Calculated properties

| Crystal | Symmetry | Functional | Remark | Energy relative to the composition-weighted average of HgTe and CdTe in their P63mc forms [meV per atom] |
|---|---|---|---|---|
| Cd1 Hg5 Te6 | P31m | HSE06 | doubtful: it includes the strain energy of another functional's geometry | 3.028 |